Relaxed structures from a DFT study of P on Si's site next to Ti on Si's site in Si3N4 (P63/m)

They can include metastable forms, forms that only their symmetry keeps from distorting, and reference structures, such as a clean host or a free molecule. Many lattices were held, and may come from another functional. Learned potentials proposed many of the starting structures, and made any amorphous part.

A supercell with the defect (48 N, 1 P, 34 Si and 1 Ti atoms, charge -2, net moment 1 μB), relaxed in r2SCAN:
84
Lattice="3.8027 -6.5865 -5.8122 3.8027 6.5865 -5.8122 7.6055 0 5.8122" pbc="T T T"
N 6.187 -1.979 -9.415
N 9.971 -0.199 -9.441
N 6.606 2.167 -9.431
N 8.526 -2.132 -7.997
Si 5.389 -1.516 -7.972
Si 9.972 -1.164 -8.004
Si 7.412 2.678 -7.97
Si 7.784 -2.655 -6.547
N 6.213 -1.953 -6.513
N 9.975 -0.204 -6.547
Si 5.202 1.155 -6.541
Si 9.817 1.52 -6.533
N 6.622 2.117 -6.543
N 5.17 -4.61 -5.085
Si 3.589 -3.9 -5.079
N 3.837 -2.189 -5.067
N 8.616 -2.166 -5.106
N 11.393 -2.192 -5.074
Si 5.407 -1.506 -5.056
Si 12.997 -1.527 -5.078
Si 10.022 -1.148 -5.102
N 5.172 0.201 -5.09
N 12.82 0.207 -5.084
N 8.988 1.945 -5.089
Si 7.412 2.723 -5.079
N 7.555 4.342 -5.051
N 4.792 4.436 -5.064
Si 6.289 5.367 -5.065
N 7.588 -4.371 -3.673
Si 7.82 -2.665 -3.65
Si 9.826 1.538 -3.652
Si 6.01 -5.078 -3.637
N 10.395 -4.388 -3.646
N 6.256 -1.922 -3.608
N 2.386 -0.219 -3.639
N 9.997 -0.197 -3.637
Si 12.805 1.146 -3.633
Si 5.164 1.15 -3.638
N 6.607 2.06 -3.644
N 3.787 2.199 -3.638
N 11.428 2.188 -3.631
Si 3.975 3.929 -3.649
Ti 9.233 4.889 -2.359
N 5.203 -4.591 -2.179
Si 11.191 -3.914 -2.183
N 3.844 -2.196 -2.174
N 8.703 -2.235 -2.23
N 11.414 -2.196 -2.153
Si 2.454 -1.162 -2.156
Si 10.046 -1.152 -2.194
N 5.142 0.223 -2.171
N 12.813 0.2 -2.181
N 9.003 2.053 -2.197
Si 7.338 2.638 -2.198
N 7.409 4.303 -2.15
Si 5.422 -1.487 -2.125
Si 9.005 -5.45 -0.75
Si 7.901 -2.722 -0.77
N 6.418 -1.816 -0.772
N 7.61 -4.405 -0.734
N 10.407 -4.414 -0.719
N 2.389 -0.21 -0.715
N 9.995 -0.19 -0.747
Si 5.128 1.191 -0.732
Si 2.185 1.497 -0.724
Si 9.832 1.552 -0.736
N 6.574 2.137 -0.729
N 3.761 2.218 -0.73
N 11.431 2.187 -0.735
Si 11.623 3.918 -0.707
N 10.063 4.561 -0.612
P 6.651 -0.724 0.607
N 8.803 -2.323 0.665
Si 10.065 -1.153 0.707
N 5.206 0.247 0.711
N 8.991 1.991 0.716
Si 7.393 2.674 0.709
N 6.523 -1.804 1.861
Si 7.925 -2.698 2.148
Si 5.172 1.186 2.186
Si 9.806 1.512 2.17
N 8.689 -2.22 3.647
N 5.229 0.282 3.611
N 8.968 1.957 3.626

A supercell with the defect (48 N, 1 P, 34 Si and 1 Ti atoms, charge -2, net moment 1 μB), relaxed in HSE06:
84
Lattice="3.8027 -6.5865 -5.8122 3.8027 6.5865 -5.8122 7.6055 0 5.8122" pbc="T T T"
N 6.186 -1.98 -9.419
N 9.968 -0.199 -9.441
N 6.604 2.168 -9.431
N 8.52 -2.131 -7.998
Si 5.391 -1.519 -7.974
Si 9.967 -1.166 -8.004
Si 7.41 2.678 -7.97
Si 7.785 -2.658 -6.547
N 6.213 -1.956 -6.513
N 9.973 -0.203 -6.549
Si 5.201 1.152 -6.542
Si 9.816 1.521 -6.534
N 6.622 2.115 -6.543
N 5.169 -4.61 -5.085
Si 3.588 -3.898 -5.079
N 3.838 -2.188 -5.063
N 8.618 -2.166 -5.108
N 11.395 -2.192 -5.075
Si 5.407 -1.508 -5.056
Si 13.001 -1.53 -5.087
Si 10.026 -1.148 -5.103
N 5.171 0.2 -5.092
N 12.821 0.206 -5.088
N 8.986 1.943 -5.09
Si 7.408 2.72 -5.078
N 4.788 4.437 -5.064
Si 6.286 5.367 -5.063
N 7.549 4.339 -5.045
N 7.587 -4.369 -3.679
Si 7.822 -2.663 -3.653
Si 9.826 1.538 -3.654
Si 6.01 -5.077 -3.637
N 10.396 -4.384 -3.647
N 6.258 -1.921 -3.607
N 2.386 -0.219 -3.638
N 10.001 -0.197 -3.639
Si 5.161 1.148 -3.639
Si 12.805 1.143 -3.636
N 6.605 2.056 -3.645
N 3.786 2.198 -3.64
N 11.43 2.187 -3.633
Si 3.973 3.927 -3.65
Ti 9.215 4.907 -2.373
N 9.029 -6.291 -2.202
N 5.202 -4.59 -2.18
Si 11.191 -3.912 -2.183
N 3.845 -2.197 -2.171
N 8.705 -2.233 -2.233
N 11.416 -2.195 -2.151
Si 2.455 -1.163 -2.156
Si 10.05 -1.151 -2.196
N 5.139 0.221 -2.171
N 12.815 0.198 -2.182
N 9.003 2.051 -2.201
Si 7.335 2.636 -2.198
Si 5.423 -1.488 -2.124
N 7.4 4.298 -2.144
Si 9.004 -5.444 -0.751
Si 7.903 -2.718 -0.775
N 6.425 -1.805 -0.772
N 7.608 -4.4 -0.735
N 10.407 -4.411 -0.719
N 2.387 -0.211 -0.714
N 9.997 -0.188 -0.749
Si 5.131 1.185 -0.73
Si 2.185 1.497 -0.724
Si 9.832 1.555 -0.739
N 6.577 2.129 -0.728
N 3.763 2.215 -0.73
N 11.432 2.187 -0.739
Si 11.624 3.918 -0.706
N 10.062 4.558 -0.626
P 6.661 -0.73 0.613
N 8.808 -2.32 0.658
Si 10.07 -1.148 0.705
N 5.217 0.242 0.715
N 8.992 1.99 0.715
Si 7.394 2.674 0.707
N 6.533 -1.813 1.865
Si 7.94 -2.701 2.137
Si 5.174 1.192 2.184
Si 9.806 1.512 2.17
N 8.691 -2.224 3.645
N 8.968 1.956 3.626

A supercell with the defect (48 N, 1 P, 34 Si and 1 Ti atoms, charge -2, net moment 1 μB), relaxed in PBEsol:
84
Lattice="3.8027 -6.5865 -5.8122 3.8027 6.5865 -5.8122 7.6055 0 5.8122" pbc="T T T"
N 6.196 -1.992 -9.413
N 9.971 -0.186 -9.445
N 6.591 2.162 -9.43
N 8.545 -2.129 -7.999
Si 5.394 -1.533 -7.969
Si 9.985 -1.146 -8.005
Si 7.392 2.683 -7.97
Si 7.801 -2.657 -6.548
N 6.223 -1.962 -6.511
N 9.975 -0.193 -6.545
Si 5.194 1.143 -6.539
Si 9.807 1.532 -6.532
N 6.61 2.121 -6.538
N 5.157 -4.594 -5.085
Si 3.564 -3.896 -5.08
N 3.83 -2.188 -5.068
N 8.629 -2.17 -5.104
N 11.387 -2.198 -5.064
Si 5.411 -1.523 -5.053
Si 12.994 -1.545 -5.071
Si 10.027 -1.138 -5.098
N 5.169 0.188 -5.089
N 12.808 0.19 -5.082
N 8.976 1.951 -5.088
Si 7.403 2.736 -5.078
N 4.811 4.439 -5.069
Si 6.308 5.379 -5.066
N 7.59 4.359 -5.048
N 7.589 -4.382 -3.672
Si 9.819 1.551 -3.651
Si 3.994 3.928 -3.653
Si 5.999 -5.063 -3.638
N 10.379 -4.409 -3.643
Si 7.837 -2.676 -3.648
N 6.268 -1.936 -3.606
N 2.386 -0.203 -3.637
N 9.995 -0.186 -3.633
Si 5.157 1.141 -3.639
Si 12.792 1.135 -3.633
N 6.597 2.068 -3.646
N 3.788 2.201 -3.639
N 11.424 2.187 -3.632
Ti 9.26 4.848 -2.346
N 5.191 -4.578 -2.178
Si 11.171 -3.917 -2.182
N 3.848 -2.194 -2.177
N 8.719 -2.245 -2.227
Si 2.471 -1.144 -2.155
Si 10.053 -1.143 -2.191
N 5.137 0.21 -2.174
N 12.806 0.187 -2.179
N 8.999 2.08 -2.198
Si 7.326 2.65 -2.199
N 11.412 -2.2 -2.149
Si 5.432 -1.503 -2.123
N 7.429 4.32 -2.143
Si 8.988 -5.477 -0.753
Si 7.914 -2.729 -0.764
N 6.428 -1.822 -0.766
N 7.608 -4.413 -0.738
N 10.387 -4.43 -0.722
N 2.397 -0.195 -0.712
N 9.986 -0.176 -0.746
Si 5.118 1.178 -0.734
Si 2.177 1.514 -0.722
Si 9.826 1.569 -0.737
N 6.562 2.136 -0.732
N 3.759 2.22 -0.732
N 11.432 2.187 -0.734
Si 11.64 3.916 -0.715
N 10.068 4.553 -0.613
P 6.67 -0.715 0.599
N 8.808 -2.323 0.676
Si 10.064 -1.139 0.709
N 5.196 0.224 0.704
N 8.982 2.004 0.717
Si 7.373 2.669 0.711
N 6.521 -1.791 1.867
Si 7.92 -2.695 2.169
Si 5.159 1.151 2.186
Si 9.801 1.529 2.172
N 5.214 0.229 3.612
N 8.958 1.969 3.627
N 8.715 -2.217 3.652

A supercell with the defect (48 N, 1 P, 34 Si and 1 Ti atoms, charge -2, net moment 1 μB), relaxed in RPBE:
84
Lattice="3.8027 -6.5865 -5.8122 3.8027 6.5865 -5.8122 7.6055 0 5.8122" pbc="T T T"
N 6.196 -1.987 -9.415
N 9.969 -0.189 -9.444
N 6.596 2.158 -9.429
N 8.535 -2.123 -7.999
Si 5.395 -1.529 -7.97
Si 9.978 -1.149 -8.004
Si 7.396 2.68 -7.969
Si 7.797 -2.655 -6.547
N 6.222 -1.957 -6.511
N 9.97 -0.194 -6.546
Si 5.197 1.145 -6.539
Si 9.808 1.53 -6.532
N 6.615 2.117 -6.537
N 5.156 -4.602 -5.085
Si 3.568 -3.899 -5.08
N 3.834 -2.189 -5.066
N 8.626 -2.167 -5.105
N 11.388 -2.196 -5.068
Si 5.412 -1.519 -5.054
Si 12.996 -1.54 -5.074
Si 10.025 -1.139 -5.099
N 5.168 0.19 -5.09
N 12.812 0.193 -5.083
N 8.978 1.951 -5.088
Si 7.404 2.735 -5.076
N 4.811 4.44 -5.068
Si 6.309 5.374 -5.064
N 7.597 4.358 -5.04
N 7.587 -4.379 -3.673
Si 9.819 1.549 -3.651
Si 3.99 3.931 -3.653
Si 6 -5.067 -3.637
N 10.382 -4.407 -3.645
Si 7.834 -2.673 -3.649
N 6.269 -1.927 -3.606
N 2.382 -0.207 -3.638
N 9.99 -0.188 -3.634
Si 5.157 1.141 -3.639
Si 12.795 1.136 -3.633
N 6.602 2.056 -3.647
N 3.788 2.201 -3.639
N 11.425 2.188 -3.631
Ti 9.253 4.846 -2.358
N 5.192 -4.582 -2.178
Si 11.173 -3.918 -2.183
N 3.848 -2.195 -2.173
N 8.717 -2.243 -2.228
Si 2.468 -1.147 -2.155
Si 10.051 -1.144 -2.192
N 5.135 0.211 -2.173
N 12.811 0.189 -2.179
N 8.999 2.076 -2.198
Si 7.324 2.642 -2.198
N 11.413 -2.2 -2.15
Si 5.432 -1.499 -2.124
N 7.415 4.311 -2.14
Si 8.992 -5.474 -0.755
Si 7.912 -2.728 -0.766
N 6.427 -1.821 -0.768
N 7.608 -4.412 -0.738
N 10.394 -4.432 -0.721
N 2.394 -0.2 -0.711
N 9.984 -0.178 -0.747
Si 5.116 1.178 -0.732
Si 2.176 1.509 -0.723
Si 9.827 1.568 -0.737
N 6.564 2.128 -0.731
N 3.757 2.22 -0.733
N 11.433 2.188 -0.735
Si 11.638 3.919 -0.713
N 10.072 4.562 -0.614
P 6.68 -0.705 0.596
N 8.814 -2.329 0.671
Si 10.067 -1.141 0.708
N 5.19 0.223 0.707
N 8.982 2 0.717
Si 7.376 2.67 0.71
N 6.532 -1.786 1.861
Si 7.926 -2.695 2.162
Si 5.16 1.156 2.186
Si 9.801 1.525 2.171
N 5.218 0.237 3.611
N 8.957 1.961 3.626
N 8.71 -2.217 3.651
